Calculated properties

According to optB88-vdW//rev-vdW-DF2, NH₃* → NH₂* + H* on Rh(211) precovered with 5.6 Cl/nm² (1.07 nm² cell) (remark: the same calculation in rev-vdW-DF2 missed its lab check on clean surfaces' barriers; the barrier may be too high, as the path starts above the reactants' lowest state; the layer rearranges into a higher form than its reference, and a lower one may exist; any barrier to entering the layer is left out) has an apparent activation barrier, referenced to the gas-phase reactant of 0.31 eV.
At the optB88-vdW//rev-vdW-DF2 level, the reaction MoOCl4* → MoOCl3* + Cl* on Mo(321) precovered with 5.4 Si per nm² (1.11 nm² cell) (remark: the same calculation in rev-vdW-DF2 missed its lab check on clean surfaces' barriers; further bonds break past the saddle) shows an apparent activation barrier, referenced to the gas-phase reactant of -4.21 eV and an ETS(covered) − ETS(clean), both relative to the gas phase of 2.51 eV.
At the RPBE//rev-vdW-DF2 level, CH₃CH₂I* → CH₃CHI* + H* on Ru(0001) precovered with 9.8 O/nm² (1.02 nm² cell) (remark: the layer rearranges into a higher form than its reference, and a lower one may exist; any barrier to entering the layer is left out) shows an apparent activation barrier, referenced to the gas-phase reactant of 1.67 eV.
According to rev-vdW-DF2, HCOOH* dissociation to HCO* + OH* on Ir(111) with 1.9 acac/nm² preadsorbed (1.61 nm² cell, acac: acetylacetonate) (remark: this method missed its lab check on clean surfaces' barriers; any barrier to entering the layer is left out) has an apparent activation barrier, referenced to the gas-phase reactant of -0.46 eV.